First-principles data

Q: What does ωB97M-V/SMD//B3LYP-D4 give for the first transition state in the aqueous cleavage of the Si-B bond of SiH2(OH)-BH3⁻ (a cluster model of boron-doped silicon) by HF with H3O⁺ (3 further explicit waters, etchant at 1 mol/L, its parts already together, direct path with no adduct; at this point: H transfer)?
A: The bond order (Wiberg) of the Si–B linkage to the departing fragment is 0.97, the net atomic charge of the silicon centre from intrinsic atomic orbitals is 0.98 e and the IAO atomic charge on the departing B atom is -0.59 e.